Computed values

Pd-Al compound Pd2Al (#62), Ga_Pd defect (site 2 of 2), sublattice concentration 1/16 by r²SCAN-L (remark: doubtful: it includes the strain energy of another functional's geometry) → ΔE_sub 0.48 eV
cubic BAs (#216), Ga_B defect, sublattice concentration 1/16 by GGA-PBEsol (remark: doubtful) → ΔE_sub 0.77 eV
lithium cadmium aluminum selenide LiCd2AlSe4 (#82), Ga_Al defect, sublattice concentration 1/5 by vdW-DF (remark: doubtful: it includes the strain energy of another functional's geometry) → ΔE_sub 1.02 eV
ordered Cd0.125Zn0.875S (#6), In_Zn defect (site 4 of 7), sublattice concentration 1/14 by DFT-LDA (remark: doubtful: it includes the strain energy of another functional's geometry) → ΔE_sub 1.71 eV
LaPdZn11 (P-1), Hg substituting for Zn (next to 1 Pd and 9 Zn), 1 in 22 by vdW-DF (remark: doubtful: it includes the strain energy of another functional's geometry) → ΔE_sub 0.38 eV
As2 Ga7 P1 Sb4 (#8), Si_As defect (site 2 of 2), sublattice concentration 1/6 by PET-MAD-S 1.6 (machine-learned potential) → ΔE_sub 1.06 eV
La2Pt3AgGe4 (C222), Sb substituting for Ge (site 3 of 3), 1 in 12 by SOGGA (remark: doubtful: it includes the strain energy of another functional's geometry) → ΔE_sub -0.11 eV
nickel boride Ni2B (#140), Be_Ni defect, sublattice concentration 1/16 by PET-OMat-S (machine-learned potential) → ΔE_sub -0.21 eV
ordered Ga0.25Al0.75P0.25As0.75 (#38), Cd_Al defect (next to 4 As), sublattice concentration 1/18 by r2SCAN meta-GGA → ΔE_sub 1.95 eV
palladium bismuth antimonide Pd3Bi3Sb (#148), Au_Bi defect, sublattice concentration 1/12 by vdW-DF-C09 (remark: doubtful: it includes the strain energy of another functional's geometry) → ΔE_sub 0.45 eV
Fe3O4 (Amm2), B substituting for O (site 2 of 3), 1 in 24 by GGA-PBEsol (remark: doubtful: it relaxed to a cell whose proportions differ from the given one's by over 8%) → ΔE_sub 4.18 eV
β-HgS (#216), Cl_S defect, sublattice concentration 1/16 by vdW-DF-cx (remark: doubtful: it includes the strain energy of another functional's geometry) → ΔE_sub 0.22 eV
titanium selenide Ti5Se4 (#87), Cl_Se defect, sublattice concentration 1/12 by GGA-PBEsol → ΔE_sub 0.64 eV
Bi1 O6 Sb1 Zn2 (#148), N_O defect, sublattice concentration 1/18 by r2SCAN meta-GGA → ΔE_sub 4.49 eV
tetragonal AgGaS2, Na_Ga defect, sublattice concentration 1/10 by r²SCAN+SOC → ΔE_sub 2.01 eV
Ag3NO3Se (R3c), Bi substituting for Ag, 1 in 12 by r2SCAN meta-GGA → ΔE_sub 0.73 eV